Calculated properties

Within transition-state theory on optB88-vdW//r²SCAN+rVV10, the reaction C6H11* + H2O → C6H12O + H* at a full inhibitor layer of 3-hexyne (bound by hexyne + H* → C6H11*; 2.8 per nm²) on OH-covered wurtzite CoO(0001) (5.7 bridging OH/nm²) as a model for the native oxide on Co (supercell area 1.40 nm², p_gas = 10 Pa) (remark: r2SCAN+rVV10 missed its lab check on layers' densities and losses; a higher saddle may lie on the way; a lower path may exist; includes a rearrangement of the surface; this method nearly closes the oxide's gap; with estimated vibrations) is found to have a base-10 logarithm of the per-site net rate in s⁻¹ at 150 °C, assuming no competing reactions of -14.5, a base-10 logarithm of the per-site net rate in s⁻¹ at 250 °C, assuming no competing reactions of -11.6, a base-10 logarithm of the per-site net rate in s⁻¹ at 350 °C, assuming no competing reactions of -9.6 and a base-10 logarithm of the per-site net rate in s⁻¹ at 450 °C, assuming no competing reactions of -8.1.

Within transition-state theory on r²SCAN+rVV10, the reaction Mo(PhEt)2 → C16H19Mo* + H* (by C-H scission; Mo(PhEt)2 = bis(ethylbenzene)molybdenum) at a full inhibitor layer of aniline (bound by aniline → C6H6N* + ½ H2; 2.7 per nm²) on bare W(110) surface (supercell area 1.48 nm², p_gas = 10 Pa) (remark: not checked against measurements; a structure isn't fully relaxed; assumes that the H is carried off; with estimated vibrations) is found to have a base-10 logarithm of the per-site net rate in s⁻¹ at 150 °C, assuming no competing reactions of -1.5, a base-10 logarithm of the per-site net rate in s⁻¹ at 250 °C, assuming no competing reactions of -1.8 and a base-10 logarithm of the per-site net rate in s⁻¹ at 350 °C, assuming no competing reactions of -2.0.

The reaction [C8H17O3P]H* + MoCl5 → [C8H17O3P]MoCl4* + HCl at a full inhibitor layer of octylphosphonic acid (bound by OctPO3H2 + OH* → PC8H18O3* + H2O; 4.1 per nm²), less one molecule per cell, on amorphous SiO2 surface with an OH density of 4.1 nm⁻² (supercell area 1.45 nm², p_gas = 10 Pa) was studied in transition-state theory on rev-vdW-DF2//r²SCAN+rVV10 (remark: not checked against measurements; a chelated product may be lower; from a constrained structure, not a true saddle; one patch of a glass that a learned potential made; the products lie above the transition state; the reference layer relaxed to a lower form; the slab has a lower form; with estimated vibrations), where its base-10 logarithm of the per-site net rate in s⁻¹ at 250 °C, assuming no competing reactions equals -7.5, its base-10 logarithm of the per-site net rate in s⁻¹ at 400 °C, assuming no competing reactions equals -5.9 and its base-10 logarithm of the per-site net rate in s⁻¹ at 550 °C, assuming no competing reactions equals -5.0.

The reaction O-H* + Hf(NO3)4 → O-Hf(NO3)3* + HNO3 at a full inhibitor layer of aniline (bound by aniline + OH* → C6H6N* + H2O; 4.2 per nm²) on amorphous HfO2 surface with an OH density of 6.7 nm⁻² (supercell area 1.19 nm², p_gas = 10 Pa) was studied in transition-state theory on rev-vdW-DF2//r²SCAN+rVV10 (remark: not checked against measurements; a surface atom is drawn up, over an unknown barrier; from a constrained structure, not a true saddle; one patch of a glass that a learned potential made; the top may be a constrained point on the way into the layer; with estimated vibrations), where its base-10 logarithm of the per-site net rate in s⁻¹ at 150 °C, assuming no competing reactions equals -25.2, its base-10 logarithm of the per-site net rate in s⁻¹ at 250 °C, assuming no competing reactions equals -21.1 and its base-10 logarithm of the per-site net rate in s⁻¹ at 350 °C, assuming no competing reactions equals -18.3.

The reaction N-[C6H12BO2]* + Hf(NMe2)4 → N-Hf(NMe2)3* + [C6H12BO2]NMe2 (Hf(NMe2)4 = tetrakis(dimethylamido)hafnium) at a full inhibitor layer of pinacolborane (bound by HBpin + H* → BC6H12O2* + H2; 1.7 per nm²), less one molecule per cell, on amorphous Si3N4, surface groups: 4.3 NH2/nm² + 4.3 NH/nm² (supercell area 1.16 nm², p_gas = 10 Pa) was studied in transition-state theory on HSE06-D3(BJ)//r²SCAN+rVV10 (remark: not checked against measurements; crowded by its periodic images; its edge-sharing tetrahedra may be unusually reactive; one patch of a glass that a learned potential made; the slab has a lower form; with estimated vibrations), where its base-10 logarithm of the per-site net rate in s⁻¹ at 150 °C, assuming no competing reactions equals -23.4, its base-10 logarithm of the per-site net rate in s⁻¹ at 250 °C, assuming no competing reactions equals -20.4 and its base-10 logarithm of the per-site net rate in s⁻¹ at 350 °C, assuming no competing reactions equals -18.4.

Within transition-state theory on HSE06-D3(BJ)//r²SCAN+rVV10, the reaction O-H* + Hf(NMe2)4 → O-Hf(NMe2)3* + HNMe2 (Hf(NMe2)4 = tetrakis(dimethylamido)hafnium) at a full inhibitor layer of (dimethylamino)trimethylsilane (bound by SiMe3(NMe2) + H* → SiC3H9* + C2H7N; 3.3 per nm²), less one molecule per cell, on Si0.5Ge0.5(100) whose mixed Si-Ge dimers bear OH on Si and H on Ge, on alternating sides of the row (supercell area 1.22 nm², p_gas = 10 Pa) (remark: not checked against measurements; from a constrained structure, not a true saddle; one random arrangement of the alloy; with estimated vibrations) is found to have a base-10 logarithm of the per-site net rate in s⁻¹ at 150 °C, assuming no competing reactions of -0.8, a base-10 logarithm of the per-site net rate in s⁻¹ at 250 °C, assuming no competing reactions of -1.9 and a base-10 logarithm of the per-site net rate in s⁻¹ at 350 °C, assuming no competing reactions of -2.6.

The reaction MoCl5 → MoCl5* (between the inhibitors) at a full inhibitor layer of ethanol (bound by EtOH → C2H5O* + ½ H2; 5.4 per nm²) on bare Co(0001) surface (supercell area 1.47 nm², p_gas = 10 Pa) was studied in transition-state theory on optB88-vdW//r²SCAN+rVV10 (remark: not checked against measurements; from a constrained structure, not a true saddle; its electronic state is in doubt; the adsorbed precursor is ionized, so this holds only at about one per cell; the inhibitors move aside, over an unknown barrier; the product can fall back, so it assumes a further step that takes 1 s; the top may be a constrained point on the way into the layer; with estimated vibrations), where its base-10 logarithm of the per-site net rate in s⁻¹ at 250 °C, assuming no competing reactions equals -5.1, its base-10 logarithm of the per-site net rate in s⁻¹ at 400 °C, assuming no competing reactions equals -5.1 and its base-10 logarithm of the per-site net rate in s⁻¹ at 550 °C, assuming no competing reactions equals -6.7.

The reaction O-H* + Mo(cht)(CO)3 → O-Mo(CO)3(cht·H)* (Mo(cht)(CO)3 = tricarbonyl(cycloheptatriene)molybdenum) on hydroxylated monoclinic ZrO2(-111), with 4.5 bridging OH per nm² (1.33 nm² cell, gas at 10 Pa) was studied in transition-state theory on rev-vdW-DF2//r²SCAN+rVV10 (remark: this method missed its lab check on sticking probabilities; a lower, reacted state exists; includes a rearrangement of the surface; the product can fall back, so it assumes a further step that takes 1 s), where its base-10 logarithm of the per-site net rate in s⁻¹ at 150 °C, assuming no competing reactions equals -9.8, its base-10 logarithm of the per-site net rate in s⁻¹ at 250 °C, assuming no competing reactions equals -10.8, its base-10 logarithm of the per-site net rate in s⁻¹ at 350 °C, assuming no competing reactions equals -11.4 and its base-10 logarithm of the per-site net rate in s⁻¹ at 450 °C, assuming no competing reactions equals -11.9.

Within transition-state theory on r²SCAN+rVV10, the reaction Hf(NMe2)4 → C8H23HfN4* + H* (by C-H scission; Hf(NMe2)4 = tetrakis(dimethylamido)hafnium) at a full inhibitor layer of benzenethiol (bound by PhSH → C6H5S* + ½ H2; 1.9 per nm²) on bare Ru(0001) surface (supercell area 1.57 nm², p_gas = 10 Pa) (remark: not checked against measurements; assumes that the H is carried off; the inhibitors move aside, over an unknown barrier; with estimated vibrations) is found to have a base-10 logarithm of the per-site net rate in s⁻¹ at 150 °C, assuming no competing reactions of -3.5, a base-10 logarithm of the per-site net rate in s⁻¹ at 250 °C, assuming no competing reactions of -4.1 and a base-10 logarithm of the per-site net rate in s⁻¹ at 350 °C, assuming no competing reactions of -4.5.

The reaction O-H* + HfCl4 → O-HfCl3* + HCl at a full inhibitor layer of pyridine (bound by pyridine → C5H4N* + H*; 2.0 per nm²) on Mo native oxide, modeled as a-MoO3 with 4.1 OH/nm² (supercell area 1.46 nm², p_gas = 10 Pa) was studied in transition-state theory on HSE06-D3(BJ)//r²SCAN+rVV10 (remark: not checked against measurements; a structure isn't fully relaxed; from a constrained structure, not a true saddle; its electronic state is in doubt; one patch of a glass that a learned potential made; with estimated vibrations), where its base-10 logarithm of the per-site net rate in s⁻¹ at 150 °C, assuming no competing reactions equals -1.1, its base-10 logarithm of the per-site net rate in s⁻¹ at 250 °C, assuming no competing reactions equals 1.6 and its base-10 logarithm of the per-site net rate in s⁻¹ at 350 °C, assuming no competing reactions equals 3.4.

The reaction HfCl4 → HfCl3* + Cl* at a full inhibitor layer of 1,3-diisopropylimidazol-2-ylidene (bound by IiPr → IiPr*; 1.3 per nm²) on bare Cu(111) surface (supercell area 1.48 nm², p_gas = 10 Pa) was studied in transition-state theory on rev-vdW-DF2//r²SCAN+rVV10 (remark: not checked against measurements; from a constrained structure, not a true saddle; the product can fall back, so it assumes a further step that takes 1 s; the top may be a constrained point on the way into the layer; with estimated vibrations), where its base-10 logarithm of the per-site net rate in s⁻¹ at 150 °C, assuming no competing reactions equals -5.8, its base-10 logarithm of the per-site net rate in s⁻¹ at 250 °C, assuming no competing reactions equals -7.0 and its base-10 logarithm of the per-site net rate in s⁻¹ at 350 °C, assuming no competing reactions equals -7.8.

The reaction [CH3O]* + Ru(PhEt)(Et-chd) → [CH3O]Ru(PhEt)* + Et-chd (Ru(PhEt)(Et-chd) = (1-ethyl-1,4-cyclohexadiene)(ethylbenzene)ruthenium) at a full inhibitor layer of trimethoxy(propyl)silane (bound by Si(nPr)(OMe)3 → SiC5H13O2* + CH3O*; 1.7 per nm²), less one molecule per cell, on bare TiN(100) (1.78 nm² cell, gas at 10 Pa) was studied in transition-state theory on optB88-vdW//r²SCAN+rVV10 (remark: not checked against measurements; a spectator ligand has slipped on or left its metal; from a constrained structure, not a true saddle; the separated products may be too high; with estimated vibrations), where its base-10 logarithm of the per-site net rate in s⁻¹ at 350 °C, assuming no competing reactions equals -13.9.

The reaction MoOCl4 → MoOCl3* + Cl* on clean TiC(100) (supercell area 1.21 nm², p_gas = 10 Pa) was studied in transition-state theory on optB88-vdW//r²SCAN+rVV10 (remark: r2SCAN+rVV10 missed its lab check on sticking probabilities; the product can fall back, so it assumes a further step that takes 1 s), where its base-10 logarithm of the per-site net rate in s⁻¹ at 150 °C, assuming no competing reactions equals 2.1, its base-10 logarithm of the per-site net rate in s⁻¹ at 250 °C, assuming no competing reactions equals 1.7, its base-10 logarithm of the per-site net rate in s⁻¹ at 350 °C, assuming no competing reactions equals 1.5 and its base-10 logarithm of the per-site net rate in s⁻¹ at 450 °C, assuming no competing reactions equals 1.3.

The reaction [C4H9O3P]H* + MoO2Cl2 → [C4H9O3P]MoO2Cl* + HCl at a full inhibitor layer of butylphosphonic acid (bound by BuPO3H2 + OH* → PC4H10O3* + H2O; 1.4 per nm²) on amorphous WO3 with 4.1 OH/nm² (model of the native oxide on W) (supercell area 1.46 nm², p_gas = 10 Pa) was studied in transition-state theory on r²SCAN+rVV10 (remark: not checked against measurements; one patch of a glass that a learned potential made; with estimated vibrations), where its base-10 logarithm of the per-site net rate in s⁻¹ at 250 °C, assuming no competing reactions equals 1.1, its base-10 logarithm of the per-site net rate in s⁻¹ at 400 °C, assuming no competing reactions equals 0.7 and its base-10 logarithm of the per-site net rate in s⁻¹ at 550 °C, assuming no competing reactions equals 0.4.

The reaction Mo(MeCp)(CO)2(NO) → O* + C8H7MoNO2* (Mo(MeCp)(CO)2(NO) = dicarbonyl(methylcyclopentadienyl)(nitrosyl)molybdenum) at a full inhibitor layer of aniline (bound by aniline → C6H6N* + ½ H2; 2.6 per nm²), less one molecule per cell, on bare Mo(110) surface (supercell area 1.54 nm², p_gas = 10 Pa) was studied in transition-state theory on rev-vdW-DF2//r²SCAN+rVV10 (remark: not checked against measurements; with estimated vibrations), where its base-10 logarithm of the per-site net rate in s⁻¹ at 150 °C, assuming no competing reactions equals 4.2, its base-10 logarithm of the per-site net rate in s⁻¹ at 250 °C, assuming no competing reactions equals 4.2 and its base-10 logarithm of the per-site net rate in s⁻¹ at 350 °C, assuming no competing reactions equals 4.1.

The reaction C4H12NSi* → CH3* + C3H9NSi* at a full inhibitor layer of bis(dimethylamino)dimethylsilane (bound by SiMe2(NMe2)2 → SiC4H12N* + C2H6N*; 1.3 per nm²) on bare cubic TaN(100), distorted (surface cell area 1.54 nm²) was studied in transition-state theory on rev-vdW-DF2//r²SCAN+rVV10 (remark: r2SCAN+rVV10 missed its lab check on layers' densities and losses; a structure isn't fully relaxed; faster ways of decomposing weren't searched; its electronic state is in doubt; the ideal slab's distortion is peculiar to this cell; the product can fall back, so it assumes a further step that takes 1 s; the products may lie far above their lowest places; with estimated vibrations), where its base-10 logarithm of the per-site net rate in s⁻¹ at 150 °C, assuming no competing reactions equals -5.4, its base-10 logarithm of the per-site net rate in s⁻¹ at 250 °C, assuming no competing reactions equals -4.4, its base-10 logarithm of the per-site net rate in s⁻¹ at 350 °C, assuming no competing reactions equals -3.8 and its base-10 logarithm of the per-site net rate in s⁻¹ at 450 °C, assuming no competing reactions equals -3.4.

The reaction O-[C3H9Si]* + HfCl4 → O-HfCl3* + [C3H9Si]Cl at a full inhibitor layer of (dimethylamino)trimethylsilane (bound by SiMe3(NMe2) + H* → SiC3H9* + C2H7N; 2.8 per nm²) on hydroxylated wurtzite ZnO(0001) (5.6 bridging OH/nm²) (supercell area 1.44 nm², p_gas = 10 Pa) was studied in transition-state theory on ωB97M-V//r²SCAN+rVV10 (remark: not checked against measurements; from a constrained structure, not a true saddle; the polar slab has an unscreened field; the top may be a constrained point on the way into the layer; with estimated vibrations), where its base-10 logarithm of the per-site net rate in s⁻¹ at 150 °C, assuming no competing reactions equals -2.9, its base-10 logarithm of the per-site net rate in s⁻¹ at 250 °C, assuming no competing reactions equals -2.4 and its base-10 logarithm of the per-site net rate in s⁻¹ at 350 °C, assuming no competing reactions equals -2.1.

The reaction O-H* + MoO2(acac)2 → O-MoO2(acac)* + Hacac (MoO2(acac)2 = bis(acetylacetonato)dioxomolybdenum) at a full inhibitor layer of bis(dimethylamino)dimethylsilane (bound by SiMe2(NMe2)2 + H* → SiC4H12N* + C2H7N; 1.8 per nm²) on amorphous Al2O3 surface with an OH density of 7.2 nm⁻² (supercell area 1.11 nm², p_gas = 10 Pa) was studied in transition-state theory on ωB97M-V//r²SCAN+rVV10 (remark: not checked against measurements; a higher saddle may lie on the way; an unconfirmed saddle; crowded by its periodic images; one patch of a glass that a learned potential made; the slab has a lower form; with estimated vibrations), where its base-10 logarithm of the per-site net rate in s⁻¹ at 150 °C, assuming no competing reactions equals -4.7, its base-10 logarithm of the per-site net rate in s⁻¹ at 250 °C, assuming no competing reactions equals -4.7 and its base-10 logarithm of the per-site net rate in s⁻¹ at 350 °C, assuming no competing reactions equals -4.7.

The reaction Ru(C6H6)(chd·H)* + H2 → Ru(chd·H)(H2)* + C6H6 (with the co-reactant's H-H bond parted) on Si(100)-(2×1), with one H on each dimer atom, carrying the product of Si-H* + Ru(C6H6)(chd) → Si-Ru(C6H6)(chd·H)* (supercell area 1.18 nm², p_gas = 10 Pa) was studied in transition-state theory on r²SCAN+rVV10 (remark: not checked against measurements; a higher saddle may lie on the way; a lower path may exist; with estimated vibrations), where its base-10 logarithm of the per-site net rate in s⁻¹ at 150 °C, assuming no competing reactions equals -6.8, its base-10 logarithm of the per-site net rate in s⁻¹ at 250 °C, assuming no competing reactions equals -4.7, its base-10 logarithm of the per-site net rate in s⁻¹ at 350 °C, assuming no competing reactions equals -3.3 and its base-10 logarithm of the per-site net rate in s⁻¹ at 450 °C, assuming no competing reactions equals -2.2.

Within transition-state theory on r²SCAN+rVV10, the reaction MoO2Cl2 → MoO2Cl* + Cl* at a full inhibitor layer of (dimethylamino)trimethylsilane (bound by SiMe3(NMe2) → SiC5H14N* + ½ H2; 2.0 per nm²), less one molecule per cell, on bare Rh(111) (0.99 nm² cell, gas at 10 Pa) (remark: not checked against measurements; an upper limit; r2SCAN+rVV10's magnetism here may be an artefact; with estimated vibrations) is found to have a base-10 logarithm of the per-site net rate in s⁻¹ at 250 °C, assuming no competing reactions of 4.2, a base-10 logarithm of the per-site net rate in s⁻¹ at 400 °C, assuming no competing reactions of 4.2 and a base-10 logarithm of the per-site net rate in s⁻¹ at 550 °C, assuming no competing reactions of 4.1.